Simulation summary

SbI3Br2Cl6 in P-1 by r2SCAN+rVV10 => ρ 3.70 g/cc, energy above the lowest-energy combination of other phases -3 meV per atom, cohesive energy per atom 2.03 eV/atom
tetragonal TaSiAs in #129 by DFT (r2SCAN) => ρ 9.77 g/cc, energy above the lowest-energy combination of other phases -48 meV per atom, cohesive energy per atom 5.71 eV/atom, total density of states (TDOS) at E$_F$ 0.24 per eV per atom
orthorhombic germanium(II) selenide in #63 by r2SCAN+rVV10 => ρ 5.54 g/cc, energy above the lowest-energy combination of other phases 79 meV per atom, cohesive energy per atom 3.54 eV/atom [experiment: GeSe (Pnma): cohesive energy = 642 kJ/mol (heats of formation); GeSe (orthorhombic, Pnma): density = 5.6 g/cm³ (298 K)]
CuInTe2 in I-42d by r2SCAN+rVV10 => ρ 6.04 g/cc, energy above the lowest-energy combination of other phases -27 meV per atom, cohesive energy per atom 3.28 eV/atom [experiment: density = 6.1 g/cm³ (chalcopyrite), cohesive energy = 2.78 eV per atom (heat of atomization)]
orthorhombic Cs$_4$Ni$_3$F$_{10}$ in #64 by r2SCAN+U => ρ 4.89 g/cc, energy above the lowest-energy combination of other phases -3 meV per atom
monoclinic ThAsN in #11 by DFT (r2SCAN) => ρ 8.50 g/cc, energy above the lowest-energy combination of other phases 33 meV per atom, cohesive energy per atom 6.04 eV/atom, total density of states (TDOS) at E$_F$ 0.05 per eV per atom
Na3AlTe3 in P21/c by r2SCAN+rVV10 => ρ 3.72 g/cc, energy above the lowest-energy combination of other phases -20 meV per atom, cohesive energy per atom 3.05 eV/atom
rhombohedral TaCo$_3$ in #166 by DFT (r2SCAN) => ρ 12.54 g/cc, energy above the lowest-energy combination of other phases 21 meV per atom, cohesive energy per atom 5.62 eV/atom, total density of states (TDOS) at E$_F$ 0.75 per eV per atom [experiment: TaCo3 (α, Cu3Au type, Pm-3m): density = 12.25 g/cm³ (X-ray density, metastable phase, X-ray diffraction)]
TiSiO4 in F-43m by DFT (r2SCAN) => ρ 1.89 g/cc, energy above the lowest-energy combination of other phases 81 meV per atom
tetragonal V$_8$O in #136 by hybrid DFT (HSE06) => ρ 6.21 g/cc, energy above the lowest-energy combination of other phases -2 meV per atom
hexagonal Ti$_3$InC$_2$ in #194 by DFT (r2SCAN) => ρ 5.84 g/cc, energy above the lowest-energy combination of other phases -16 meV per atom, cohesive energy per atom 6.17 eV/atom, total density of states (TDOS) at E$_F$ 0.27 per eV per atom
rhombohedral Ba$_2$HgTeO$_6$ in #148 by DFT (r2SCAN) => ρ 7.63 g/cc, energy above the lowest-energy combination of other phases -9 meV per atom, cohesive energy per atom 4.31 eV/atom
Ba2La2Co4O11 in Pmmm by r2SCAN+U => ρ 6.61 g/cc, energy above the lowest-energy combination of other phases 18 meV per atom, total density of states (TDOS) at E$_F$ 0.11 per eV per atom
cubic yttrium platinum antimonide in #216 by revTPSS => ρ 9.51 g/cc
orthorhombic SrCaSi in #62 by DFT (r2SCAN) => ρ 2.85 g/cc, energy above the lowest-energy combination of other phases -19 meV per atom, cohesive energy per atom 3.40 eV/atom
Cd3Se2S in P3m1 by r2SCAN+rVV10 => ρ 5.36 g/cc, energy above the lowest-energy combination of other phases 8 meV per atom, cohesive energy per atom 2.81 eV/atom